According to rVV10, rhombohedral GeSb2S2Te2 (R3m, no. 160) has a ΔE_f of -0.17 eV atom⁻¹.
At the DFT-PBEsol level, orthorhombic Cs2Se3 (Cmc2_1, no. 36) shows a ΔE_f of -0.84 eV atom⁻¹.
According to DFT-PBE, monoclinic InGaAl2O6 (Cm, no. 8) has a ΔE_f of -2.32 eV atom⁻¹.
At the DFT-r2SCAN level, tetragonal ZnSnSb2 (I-42d, no. 122) shows a ΔE_f of -0.11 eV atom⁻¹.